Computed values

compound  symmetry  system  functional  remark  result
ScAlN2  P-4m2  -1% biaxial strain in the (110) plane  DD-RSH-CAM  -  computed direct gap Eg,dir 4.799 eV
SrCa4S5  C2/m  -  DFT (PBEsol)  -  formation energy -2.21 eV per atom
CuSc₆P₂  P6̄2m  -  hybrid DFT (HSE06)  -  formation energy -0.79 eV per atom
TiTa2Nb3  P4/mmm  -  HISS  -  atomic volume 17.8 Å³ per atom
PbAs₂S₄  R3̄m  -  DFT (LDA)  -  formation energy -0.29 eV per atom
Zr2Se  P63/mmc  -  TM  -  computed band-gap energy 0.00 eV
CdAuNaS₂  P3m1  -  PET-OMat-S (machine-learned potential)  doubtful: the cell is unstable against strain in DFT  arithmetic mean of the Voigt and Reuss shear moduli 9.28 GPa; E_Hill 26.02 GPa; elastic stiffness constant C11 84.82 GPa; elastic stiffness constant C12 68.99 GPa; elastic stiffness constant C13 19.23 GPa; elastic stiffness constant C33 50.98 GPa
Cs₂N₃Br  P4/mbm  -  DFT (PBEsol)  without LO-TO splitting  ω_max(Γ) 2160 cm-1
CuAu  Pm3̄m  -  DFT (PBEsol)  doubtful  average Fermi velocity 10.91 10⁵ m/s
Pd₈Re  I4/mmm  -  r²SCAN+rVV10  -  atomic volume 14.6 Å³ per atom
Al₃GaInAs₅  Imm2  -  B1WC  -  computed band-gap energy 1.82 eV
ZnMg₃S₄  R3̄m  -  hybrid DFT (HSE06)  -  computed direct gap Eg,dir 3.215 eV
BiTl₂YSe₃S  Pm  -  DFT (PBEsol)  -  atomic volume 27.7 Å³ per atom
InTi₅  P6̄2m  under biaxial strain of +0.5% in the (0001) plane  SevenNet-l3i5 (machine-learned potential)  -  E_strained − E_unstrained 0.296 meV/atom; average in-plane normal stress (+ tensile, − compressive) 0.541 GPa
Sr2SnTe3Se  Ama2  -  DFT (PBEsol)  -  lowest optical phonon frequency at Γ (imaginary shown as negative) 32.08 cm-1
HfRuCuSi2  I-4m2  +2.25% biaxial strain in the (001) plane, other dimensions held  DFT (PBEsol)  without LO-TO splitting  ω_max(Γ) 502 cm-1